ScFeMo4 (C2/m) | PET-OMat-S (machine-learned potential) | lowest Γ-point phonon frequency excluding acoustic modes (imaginary reported as negative) 117.3 cm⁻¹
C3H6N8 (P-1) | r2SCAN+D3(BJ) | lowest Γ-point phonon frequency excluding acoustic modes (imaginary reported as negative) 51.60 cm⁻¹
InAl3N2P2 (P3m1) | PET-MAD-S 1.6 (machine-learned potential) | lowest Γ-point phonon frequency excluding acoustic modes (imaginary reported as negative) 82.88 cm⁻¹
InBN2 (R3m) | HSE | lowest Γ-point phonon frequency excluding acoustic modes (imaginary reported as negative) 147.7 cm⁻¹
NbWCo10 (P312) | SevenNet-0 (machine-learned potential) | lowest Γ-point phonon frequency excluding acoustic modes (imaginary reported as negative) 76.31 cm⁻¹
Ga6Te2Se3S (P3m1) | r2SCAN+D3(BJ) | lowest Γ-point phonon frequency excluding acoustic modes (imaginary reported as negative) 11.94 cm⁻¹
CaSc2Te4 (I422) | GGA-PBEsol | lowest Γ-point phonon frequency excluding acoustic modes (imaginary reported as negative) 35.66 cm⁻¹
Sc5Ag4Zn (P4/mmm) | PET-OMAD-S (machine-learned potential) | lowest Γ-point phonon frequency excluding acoustic modes (imaginary reported as negative) 54.15 cm⁻¹
Cu3Tl2SeS (R3m) | GGA-PBEsol | lowest Γ-point phonon frequency excluding acoustic modes (imaginary reported as negative) 35.65 cm⁻¹
In2S2Se (R-3m) | rev-vdW-DF2 | lowest Γ-point phonon frequency excluding acoustic modes (imaginary reported as negative) -55.37 cm⁻¹
Zn3InFeO6 (R3m) | PET-OMat-S (machine-learned potential) | lowest Γ-point phonon frequency excluding acoustic modes (imaginary reported as negative) 55.20 cm⁻¹
calcium zirconate (R-3c) | N12 | lowest Γ-point phonon frequency excluding acoustic modes (imaginary reported as negative) -138.3 cm⁻¹
TiV2Mo (Fm-3m) | LDA | lowest Γ-point phonon frequency excluding acoustic modes (imaginary reported as negative) 165.8 cm⁻¹
PbMg5Se6 (C2/m) | GGA-PBEsol | lowest Γ-point phonon frequency excluding acoustic modes (imaginary reported as negative) 67.17 cm⁻¹ | ε∞ (isotropic average) 8.254 | direction-averaged n(0) 2.873
TiWCo5Pt (Pmm2) | PET-OMat-S (machine-learned potential) | lowest Γ-point phonon frequency excluding acoustic modes (imaginary reported as negative) 112.3 cm⁻¹
MgZn5S3Te3 (P3m1) | MACE-MPA-0 (machine-learned potential) | lowest Γ-point phonon frequency excluding acoustic modes (imaginary reported as negative) 19.98 cm⁻¹